First-principles data

We ran LDA on Sc substituting for Hf in C15 HfZn2 [Fd-3m] (1 in 8) (remark: doubtful) and found that its mean density of states in a window of roughly ±0.4 eV centred on EF is 0.911 states/eV per atom.
When monoclinic Sc3B5N8 [Cm] is calculated with PBEsol (remark: doubtful), the directionally averaged hole effective mass (harmonic mean) is 1.197 m_0.
We ran PBEsol on rhombohedral NaLiTaNbO6 [R3] (remark: doubtful) and found that its electron effective mass m* is 2.20 m_0.
We ran PBE0@PBE on monoclinic TeSe5 [C2] (remark: doubtful: the step to a band edge, which was taken from another method's bands, may not hold here) and found that its calculated electronic band gap is 1.34 eV.